Calculated properties

Crystal & Space group & Case & experiment & Functional & Calculated band gap [eV] \\
\hline
Bi₂Se₃O₁₀ & C2/c, No. 15 & -3.6% isotropic strain within the (001) plane & - & PBE & 3.26 \\
Al₂Cu & Immm, No. 71 & - & Al2Cu (Al2Cu type, I4/mcm): band gap 0 eV (a metal, no gap) & LAK & 0.00 \\
TaSbI & P3m1, No. 156 & at the lattice parameters of TaAsI & - & PBE+D3(BJ) & 0.00 \\
Cd₂CuO₂Cl₂ & I4/mmm, No. 139 & - & - & PBE & 0.00 \\